First-principles data

crystal  theory  remark  result
film of Pt3Ni on amorphous Al2O3  r2SCAN with HSE06 band edges  a learned potential made the glass; doubtful  E_F − E_v at the interface 3.26 eV
Rb2O(110) (Fm-3m) on an InSb(110) (F-43m) substrate  r2SCAN+rVV10  -  ideal work of separation (W_sep) 0.963 J/m2; minimum distance across the interface d_min 2.13 Å; interface dipole -3.52 eV